[r²SCAN] hexagonal LaTeF (P-6m2, No. 187): ρ = 6.495 g/cm³, average nearest-neighbor distance ⟨d_NN⟩ = 2.780 Å, a-axis length = 4.304 Å, c-axis lattice parameter = 4.551 Å, minimum La–neighbor distance d_min = 2.485 Å